With PBE, we obtain for a (11-20)-oriented trigonal ZnCdMgO<sub>3</sub> surface (P3m1, #156) (6.7 Å thin film) an E<sub>surf</sub> of 0.8 J m-2. With r2SCAN, we obtain for Cd substituting for Y in YScN2 (C2/m) (1 in 8) a computed widest band gap in the vicinity of the Fermi level of 0.916 eV and a computed energy of the lowest unoccupied state relative to the highest occupied state of 0.000 eV. With r2SCAN, we obtain for Cd<sub>Al</sub>[0] in cubic Al<sub>4</sub>CdZnO<sub>8</sub> (F-43m, #216) (28 atoms per supercell) (remark: doubtful) a net spin magnetisation per cell of 1 μ_B. With r2SCAN, we obtain for Ag<sub>Cd</sub> in tetragonal Al<sub>5</sub>Cd<sub>2</sub> (I4/mmm, #139) (on 1 of 10 sublattice sites) an electronic density of states near the Fermi level (within about 0.4 eV) of 0.347 states/eV per atom. With HSE06@PBE, we obtain for a (11-20)-oriented rhombohedral SnPbSSe surface (R3m, #160) (8.5 Å thin film) an ionization energy of 4.9 eV. With r2SCAN, we obtain for tetragonal CdTh<sub>2</sub> (I4/mcm, #140) a volumetric mass density of 10.71 g cm⁻³, a mean NN distance of 3.159 angstrom and a mean interatomic distance between cadmium and its 10 nearest neighbouring atoms of 3.228 angstrom. Calculations on a neutral In-on-Zn antisite in InGaZnO4 (R3m) (28-atom cell) with PBEsol yield an average outward displacement of the defect's nearest neighbors of 0.085 angstrom and a largest displacement of a host atom of 0.113 angstrom. Calculations on cubic Pt<sub>6</sub>FeMn (Fm-3m, #225) with PET-OMat-S (machine-learned potential) (remark: not the ground state) yield a polycrystalline Poisson's ratio ν (Hill average) of 0.334, a longitudinal wave velocity of the polycrystalline aggregate of 4.159 km s⁻¹, a v<sub>t</sub> (polycrystal) of 2.079 km s⁻¹ and a Debye characteristic temperature from elastic data of 281.4 K. With PBE, we obtain for V<sub>Y</sub>[0] in trigonal Bi<sub>2</sub>YLi<sub>3</sub> (P-3m1, #164) (36 atoms per supercell) an average outward displacement of the defect's nearest neighbors of -0.090 angstrom and a largest displacement of a host atom of 0.266 angstrom. Calculations on a (010)-oriented orthorhombic PtCoGeSi surface (Pmc2<sub>1</sub>, #26) (6.0 Å thin film) with r2SCAN yield a mean NN distance of 2.289 angstrom, a film thickness (nucleus to nucleus) of 4.557 angstrom and a shortest interatomic distance d<sub>min</sub> of 2.249 angstrom. With PET-OMat-S (machine-learned potential), we obtain for As substituting for Te (site 1 of 2) in Cu4SeTe3 (P-6m2) (1 in 12) an energy of substitution of 0.1 eV. With PBE, we obtain for the (001) surface of monoclinic InGaO3 (C2/m) (11.9 Å film) a mean NN distance of 1.915 angstrom, a film thickness (nucleus to nucleus) of 10.94 angstrom and a shortest interatomic distance d<sub>min</sub> of 1.834 angstrom. With HSE06, we obtain for a 2D slab of Ti<sub>2</sub>HgZnO<sub>4</sub>Cl<sub>4</sub> a computed bandgap of 3.3 eV. With GFN1-xTB (tight binding), we obtain for zinc-blende GeC an alloy formation energy referenced to the Fd-3m phases of carbon and germanium of 1050 meV per atom. With MACE-MPA-0 (machine-learned potential), we obtain for a (110)-oriented cubic AlAgPtCo surface (F-43m, #216) (4.3 Å thin film) an E<sub>surf</sub> of 1.0 J m-2. Calculations on Cl<sub>O</sub> (site 4 of 5) in monoclinic La<sub>2</sub>Si<sub>2</sub>O<sub>7</sub> (P2<sub>1</sub>/m, #11) (on 1 of 28 sublattice sites) with PBEsol yield a net spin magnetisation per cell of 0.999 μ_B and a largest local magnetic moment (spin contribution) of 0.103 μ_B.